1. BaSrS4 (P2/c): r2SCAN+rVV10 net magnetic moment μ 0.00 μB/atom